Sr4Pd3Ga [Pmm2] by r²SCAN -> volume-specific absorption cross-section σ_abs/V of a small sphere in H₂O (400–700 nm) 28 μm²/μm³, volume-specific absorption cross-section σ_abs/V of a small sphere in H₂O (700–1350 nm) 8.2 μm²/μm³